Q: What does DFT (r2SCAN) give for the (110) surface of molybdenum hemicarbide (Pnnm)?
A: The E_surf is 2.88 J/m².

Task: estimate the DFT (r2SCAN) result for GaSi23 (gallium silicide) (Pm-3n).
Answer: D_calc 2.25 g/cm^3, energy above the convex hull of competing phases 132 meV/atom, atomisation energy per atom 4.46 eV/atom and electronic density of states at the Fermi level N(E_F) 0.18 per eV per atom

Q: What does r²SCAN+rVV10 give for NaLiLa6Co4Zn2B4 (P4mm)?
A: The ΔE_f is -0.31 eV/atom.

Q: What does DFT (r2SCAN) give for the (001) surface of ZrSiSb (P4/nmm)?
A: The WF is 4.94 eV.

Task: estimate the DFT (r2SCAN) result for LaAc2GaN3 (lanthanum actinium gallium nitride) (R-3m).
Answer: bulk elastic modulus 91 GPa

Q: What does DFT (PBEsol) give for Na3LiNb4O12 (sodium lithium niobium oxide) (R-3)?
A: The ΔE_f is -2.56 eV/atom.

Task: estimate the r²SCANh result for Ag14CuIn6Ga7O28 (P-3).
Answer: largest atom-resolved magnetic moment 0.14 μB and saturation magnetization 0.00 T

Q: What does DFT (r2SCAN) give for TaAlCaSrO6 (I-4)?
A: The average volume per atom is 11.5 Å^3/atom.

Task: estimate the hybrid DFT (HSE06) result for Y3PON4 (I4/mcm).
Answer: calculated E_g (direct) 2.88 eV and bandgap calculated with spin–orbit coupling (SOC) 2.69 eV

Q: What does r²SCAN+rVV10 give for PbCdBr4 (P2/c)?
A: The average volume per atom is 30.7 Å^3/atom.

Q: What does DFT (r2SCAN) give for the (312) surface of Ni2B (I4/mcm) (no spin)?
A: The E_surf is 2.53 J/m².

Q: What does hybrid DFT (HSE06) give for TlAuSe (thallium gold selenide) (Cmcm)?
A: The calculated E_g (direct) is 1.08 eV and the bandgap calculated with spin–orbit coupling (SOC) is 0.80 eV.

Task: estimate the r²SCAN+rVV10 result for AgCsSiTe3 (C2/m).
Answer: energy above the convex hull of competing phases 44 meV/atom

Q: What does DFT (r2SCAN) give for Sr2NaSbO4 (Pmn21)?
A: The ΔE_f is -2.33 eV/atom.

Q: What does DFT (r2SCAN) give for the (211) surface of B2 MgAu (Pm-3m)?
A: The E_surf is 1.03 J/m².

Task: estimate the r²SCAN+rVV10 result for intermetallic VGaAl2 (I4/mmm).
Answer: average volume per atom 14.3 Å^3/atom